First-principles data

monoclinic Al2MgSe2Te2 (C2, monoclinic) | r2SCAN meta-GGA | Θ_D (elastic): 234.8 K
monoclinic BiRb2S4Y (P2/m, monoclinic) | DFT (PBEsol) | Θ_D (elastic): 263.1 K
tetragonal AsCdOY (P4/nmm, tetragonal) | r2SCAN meta-GGA | Θ_D (elastic): 281.1 K
hexagonal CsLuTe2 (P6_3/mmc, hexagonal) | r2SCAN meta-GGA | Θ_D (elastic): 169.6 K
tetragonal CGeO4 (I-4, tetragonal) | DFT (PBEsol) | Θ_D (elastic): 475.4 K
rhombohedral Al3In4P6Sb (R3m, rhombohedral), on the lattice of In4Ga3P6Sb | DFT (PBEsol) | Θ_D (elastic): 331.6 K
Li4FeN2 (Immm) | r2SCAN meta-GGA | Θ_D (elastic): 525.7 K
trigonal Hf2O (P-3m1, trigonal) | vdW-DF-cx | Θ_D (elastic): 374.7 K
CaNiN (P4/mmm) | r2SCAN meta-GGA | Θ_D (elastic): 505.1 K
tetragonal AlAuMg2Te4 (I-42m, tetragonal) | vdW-DF-cx | Θ_D (elastic): 162.4 K
orthorhombic Al2As3In3Sb2 (Imm2, orthorhombic) | PET-MAD-S 1.6+D3(BJ) (machine-learned potential) | Θ_D (elastic): 252.4 K
hexagonal close-packed aluminium | DFT (PBEsol) | Θ_D (elastic): 385.3 K [lab value: Al (fcc, Fm-3m): Debye temperature 428 K]
trigonal Al4BaO8Sr (P-31m, trigonal) | SG4 | Θ_D (elastic): 489.1 K
RbMg3CdP3 (Pmm2) | r2SCAN meta-GGA | Θ_D (elastic): 270.1 K
LaZr2Pb (Cmcm) | DFT (PBEsol) | Θ_D (elastic): 189.4 K
4H-carborundum | HSE06 hybrid DFT | Θ_D (elastic): 1190 K [lab value: Debye temperature 1300 K (4H, 300 K)]
tetragonal ditantalum silicide (I4/mmm, tetragonal) | HSE06 hybrid DFT | Θ_D (elastic): 368.8 K
orthorhombic AlGaNSb (Pmc2_1, orthorhombic) | DFT (PBEsol) | Θ_D (elastic): 327.7 K
trigonal Cs2O4ScY (P-3m1, trigonal) | r2SCAN meta-GGA | Θ_D (elastic): 376.1 K
tetragonal ordered W0.5Mo0.5Ru (P4/mmm, tetragonal) | r2SCAN meta-GGA | Θ_D (elastic): 421.4 K
trigonal CaPb2S3 (P-3m1, trigonal) | HISS | Θ_D (elastic): 275.6 K
cubic AlCrFe2 (F-43m, cubic) | r2SCAN meta-GGA | Θ_D (elastic): 491.2 K
Nb6AgAu3 (Amm2) | DFT (PBEsol) | Θ_D (elastic): 304.2 K
tetragonal Mg2Ni (I4/mcm, tetragonal) | PET-OMat-S (machine-learned potential) | Θ_D (elastic): 370.6 K [lab value: Mg2Ni (P6222): Debye temperature 420 K (Ni-site Debye temperature only, from gamma-ray scattering, nuclear resonant photon scattering)]
monoclinic Bi3La6PSe2 (C2/m, monoclinic) | r2SCAN meta-GGA | Θ_D (elastic): 229.3 K
monoclinic Al2In3PSb4 (Cm, monoclinic) | PET-OMat-S+D3(BJ) (machine-learned potential) | Θ_D (elastic): 231.2 K
trigonal Be2Cd2SeTe3 (P3m1, trigonal) | r2SCAN meta-GGA | Θ_D (elastic): 205.6 K
monoclinic C3In2N6 (C2/m, monoclinic) | DFT (PBEsol) | Θ_D (elastic): 392.7 K
rhombohedral AlPSeZn (R3m, rhombohedral) | optPBE-vdW | Θ_D (elastic): 367.8 K
triclinic Au3InO6 (P-1, triclinic) | r2SCAN meta-GGA | Θ_D (elastic): 284.9 K
hexagonal FeNiPd (P-6m2, hexagonal) | MACE-MPA-0 (machine-learned potential) | Θ_D (elastic): 376.2 K
monoclinic ordered CaSi0.25Ge0.75 (Cm, monoclinic), on the lattice of Sr4SiGe3 | DFT (PBEsol) | Θ_D (elastic): 303.2 K